crystal, space group, case, theory, remark, isotropic hyperfine interaction with the ²⁹Si nucleus [MHz], axial spin-dipolar term b of the ²⁹Si A-tensor (A∥ = a_iso + 2b) [MHz]
diamond cubic Si, Fd-3m, "Cu on Si's site, charge 0, spin 1/2, about Cs symmetry, nucleus: Si with 4 Si at 2.36 to 2.37 Å, 3.87 Å from the atom with the most spin, mean of 2 alike", DD-PBE0 on HSE06 geometries, not the lowest state that a search found; not HSE06's ground state; may be spin-contaminated; sensitive to the k-mesh; the isotropic part lacks core polarization, -8.99, -2.84